Within optB88-vdW//r2SCAN+rVV10, the reaction O-H* + MoO2Cl2 → O-MoO2Cl* + HCl at a full inhibitor layer of aniline (bound by aniline + NH2* → C6H6N* + NH3; 3.8 per nm²) on aminated (001) facet of monoclinic HfO$_{2}$ with bridge sites occupied by NH$_{2}$ at 3.8 groups/nm² and OH at 3.8 groups/nm² (A = 1.06 nm² per cell) (remark: not checked against measurements; from a constrained structure, not a true saddle; the slab has a lower form) is found to have a transition-state energy (relative to the separated reactants) of 1.13 eV, an activation barrier (from the adsorbed state) of 1.77 eV and a shift of the transition-state energy by the inhibitor (inhibited less uninhibited surface, each at its best site) of 1.83 eV. Within transition-state theory on HSE06-D3(BJ)//r2SCAN+rVV10, Mo(CO)6 adsorbed on rutile SnO$_{2}$(110), hydroxylated (terminal OH: 4.7 nm⁻², bridging OH: 4.7 nm⁻²) (A = 1.29 nm² per cell) (remark: not checked against measurements; sensitive to the slab's thickness) is found to have a log10 of the rate constant of molecular desorption in s⁻¹ (150 °C) of 11.8 and a log10 of the rate constant of molecular desorption in s⁻¹ (250 °C) of 12.7. Within transition-state theory on rev-vdW-DF2//r2SCAN+rVV10, the reaction N-H* + MoCl5 → N-MoCl4* + HCl on amorphous Si2N2O with 1.7 NH2, 3.4 OH and 3.4 NH per nm² (1.18 nm² cell, gas at 10 Pa) (remark: this method missed its lab check on sticking probabilities; its edge-sharing tetrahedra may be unusually reactive; one patch of a glass that a learned potential made; the slab has a lower form; with estimated vibrations) is found to have a log10 of the reaction probability per collision (250 °C) of -2.3. H2O adsorbed on a full inhibitor layer of trimethylamine (bound by NMe3 → C3H8N* + ½ H2; 3.4 per nm²) on bare W(110) (1.48 nm² cell) was studied in r2SCAN+rVV10, where its shortest distance from the molecule's H to the surface's H equals 2.03 Å and its net Bader charge of the adsorbed molecule equals -0.05 e. The reaction O-[C3H9Si]* + GaMe3 → O-GaMe2* + [C3H9Si]Me (GaMe3 = trimethylgallium) at a full inhibitor layer of (dimethylamino)trimethylsilane (bound by SiMe3(NMe2) + H* → SiC3H9* + C2H7N; 2.8 per nm²), less one molecule per cell, on amorphous SiO$_{2}$ with 4.1 OH per 100 Å² of surface (surface cell area 1.45 nm², p = 10 Pa) was studied in transition-state theory on HSE06-D3(BJ)//r2SCAN+rVV10 (remark: not checked against measurements; one patch of a glass that a learned potential made; the slab has a lower form; with estimated vibrations), where its log10 of the rate constant of the reaction from the adsorbed state in s⁻¹ (250 °C) equals -9.9. The reaction HfCp2Me2 → HfC11H13* + CH3* (HfCp2Me2 = bis(cyclopentadienyl)dimethylhafnium) at a full inhibitor layer of acetylacetone (enol) (bound by Hacac → C5H7O2* + ½ H2; 2.7 per nm²), less one molecule per cell, on clean (111) surface of copper (surface cell area 1.48 nm², p = 10 Pa) was studied in transition-state theory on r2SCAN+rVV10 (remark: not checked against measurements; a lower path may exist; from a constrained structure, not a true saddle; the inhibitors move aside, over an unknown barrier; with estimated vibrations), where its Arrhenius activation energy of the reaction from the adsorbed state (250 °C) equals 0.94 eV, its log10 of the prefactor of the reaction from the adsorbed state in s⁻¹ (250 °C) equals 12.0, its log10 of the rate constant of the reaction from the adsorbed state in s⁻¹ (250 °C) equals 3.0, its log10 of the reverse rate constant in s⁻¹ (250 °C) equals 6.1 and its log10 of the forward rate per site in s⁻¹, ignoring the reverse reaction (250 °C) equals -1.9. MoCl5 adsorbed on a full inhibitor layer of 1-octanethiol (bound by OctSH → C8H17S* + ½ H2; 5.6 per nm²), less one molecule per cell, on clean TiN(100) (A = 1.78 nm² per cell) was studied in optB88-vdW//r2SCAN+rVV10 (remark: not checked against measurements; the adsorbed precursor is ionized, so this holds only at about one per cell; the reference layer relaxed to a lower form), where its molecular adsorption energy (negative if bound) equals -1.14 eV. The reaction O-H* + MoO2Cl2 → O-MoO2Cl* + HCl at a full inhibitor layer of pinacolborane (bound by HBpin + H* → BC6H12O2* + H2; 2.7 per nm²), less one molecule per cell, on amorphous Al$_{2}$O$_{3}$ with 7.2 OH per 100 Å² of surface (surface cell area 1.11 nm², p = 10 Pa) was studied in transition-state theory on r2SCAN+rVV10 (remark: not checked against measurements; one patch of a glass that a learned potential made; the slab has a lower form; with estimated vibrations), where its Arrhenius activation energy of the reaction from the adsorbed state (400 °C) equals 0.91 eV, its log10 of the prefactor of the reaction from the adsorbed state in s⁻¹ (400 °C) equals 13.2, its log10 of the rate constant of the reaction from the adsorbed state in s⁻¹ (400 °C) equals 6.4 and its log10 of the reaction probability per collision (400 °C) equals -1.1.